Formula  Space group  Theory  Remark  Highest zone-center phonon [cm⁻¹]
AlMoO(PO4)2  P4/ncc  r2SCAN+U  without LO-TO splitting  1268
Gd3MoO7  P212121  r2SCAN+U  without LO-TO splitting  836